Calculated properties

compound; space group; theory; remark; calculated band gap [eV]
WOBr3; C2/m; HSE06; -; 1.16
CPN3; R-3c; HSE06; -; 1.16
P2O3S2; Pnn2; HSE06; -; 5.72
potassium tetraiodopalladate; P4/mmm; HSE06 with spin-orbit coupling; -; 1.54
Sc3Ga5O12; Pm; an optimally tuned hybrid with spin-orbit coupling; -; 5.73
Li6MgBr6Cl2; Cm; HSE06; -; 5.39
AlGeS3; R-3; HSE06; -; 2.80
Ho(NO3)3; P21/c; HSE06; 4f levels left out; 5.36
NbSCl; R3m; HSE06; -; 1.30
Rb2MgGeCl6; Pmc21; HSE06; -; 3.47
NaSrPdH3; Imm2; r2SCAN; -; 0.00
LuSnSbO6; P312; HSE06; -; 4.84